Computed values

Crystal	Space group	System	Functional	Result
Nb2MoCo	P4/mmm	uniaxially strained by +3.6% along [001]	PBEsol+DMFT	largest lasting moment of a d shell in the paramagnet 0.687 μB; largest instantaneous moment of a d shell 1.740 μB; mass enhancement of the quasiparticles 1.671
KRbRuO2Cl4	I-4m2	-	PBEsol+DMFT	largest lasting moment of a d shell in the paramagnet 0.073 μB; largest instantaneous moment of a d shell 1.533 μB
NaRhSe2	R3m	-	PBEsol+DMFT	largest lasting moment of a d shell in the paramagnet 0.035 μB; largest instantaneous moment of a d shell 1.163 μB
Fe3CoB2	Fmm2	-	PBEsol+DMFT	largest lasting moment of a d shell in the paramagnet 1.353 μB; largest instantaneous moment of a d shell 2.123 μB; mass enhancement of the quasiparticles 2.469
PdAuO2	P2/m	-	PBEsol+DMFT	largest lasting moment of a d shell in the paramagnet 0.041 μB; largest instantaneous moment of a d shell 0.860 μB; mass enhancement of the quasiparticles 1.045
TaNi2B4	Immm	-	PBEsol+DMFT	largest lasting moment of a d shell in the paramagnet 0.063 μB; largest instantaneous moment of a d shell 1.058 μB; mass enhancement of the quasiparticles 1.179
Ti2Si	I4/mcm	-	PBEsol+DMFT	largest lasting moment of a d shell in the paramagnet 0.115 μB; largest instantaneous moment of a d shell 1.645 μB; mass enhancement of the quasiparticles 1.170
Cs2KMoCl6	Fm-3m	-	PBEsol+DMFT	largest lasting moment of a d shell in the paramagnet 2.818 μB; largest instantaneous moment of a d shell 3.002 μB
NiAg3In2	Pm	in the AuAg3In2 lattice	PBEsol+DMFT	largest lasting moment of a d shell in the paramagnet 0.101 μB; largest instantaneous moment of a d shell 0.942 μB; mass enhancement of the quasiparticles 1.241
HfMnAu4	C2/m	+3% shear strain between [010] and [100]	PBEsol+DMFT	largest lasting moment of a d shell in the paramagnet 3.933 μB; largest instantaneous moment of a d shell 4.015 μB
B2 RuAl	Pm-3m	-4.5% uniaxial strain along [111]	PBEsol+DMFT	largest lasting moment of a d shell in the paramagnet 0.133 μB; largest instantaneous moment of a d shell 1.396 μB; mass enhancement of the quasiparticles 1.204
Ru2RhAl3	P4/mmm	-	PBEsol+DMFT	largest lasting moment of a d shell in the paramagnet 0.114 μB; largest instantaneous moment of a d shell 1.383 μB; mass enhancement of the quasiparticles 1.166
IrRh5Ni3	P31m	-	PBEsol+DMFT	largest lasting moment of a d shell in the paramagnet 0.258 μB; largest instantaneous moment of a d shell 1.296 μB; mass enhancement of the quasiparticles 1.507
ZrIr2Pd	P4/mmm	-	PBEsol+DMFT	largest lasting moment of a d shell in the paramagnet 0.028 μB; largest instantaneous moment of a d shell 0.855 μB; mass enhancement of the quasiparticles 1.012
MnO	Cmc2_1	(001) biaxial strain, ε = -1%	PBEsol+DMFT	largest lasting moment of a d shell in the paramagnet 4.814 μB; largest instantaneous moment of a d shell 4.832 μB
ZrMnCoGe	F-43m	-	PBEsol+DMFT	largest lasting moment of a d shell in the paramagnet 0.404 μB; largest instantaneous moment of a d shell 1.884 μB; mass enhancement of the quasiparticles 1.413